When titanium diboride in P6/mmm (AlB2 prototype, [2-1-10] tensile loading, all other stresses zero) is calculated with r²SCAN, the distance between the B-B neighbours that the load stretches most (at 0% tensile strain) is 1.746 Å, the distance between the B-B neighbours that the load stretches most (at 1% tensile strain) is 1.758 Å, the distance between the B-B neighbours that the load stretches most (at 2.5% tensile strain) is 1.777 Å, the distance between the B-B neighbours that the load stretches most (at 5% tensile strain) is 1.808 Å, the distance between the B-B neighbours that the load stretches most (at 7.5% tensile strain) is 1.842 Å and the distance between the B-B neighbours that the load stretches most (at 10% tensile strain) is 1.876 Å.
When a substitutional rhenium impurity at the tantalum site (Re_{Ta}) in tantalum nitride in P-62m (most stable of the symmetry-inequivalent sites, chemical-potential limits from the pure elements or the onset of spontaneous vacancies, other compounds neglected) is calculated with RPBE on r2SCAN geometries (remark: not checked against measurements; may not be converged with the cell's size), the solution energy (Ta-rich, Re from bulk Re) is 3.09 eV and the solution energy (N-rich, Re from bulk Re) is 1.13 eV.